- TmPd2Si (space group Pnma): DFT-r2SCAN mean interband ε2 from 800 to 2500 nm 31
- Pb$_{2}$OF$_{2}$ (space group #137): DFT-HSE06 theoretical least direct gap 4.09 eV, theoretical band gap with spin-orbit coupling 3.71 eV, theoretical least direct gap with spin-orbit coupling 3.90 eV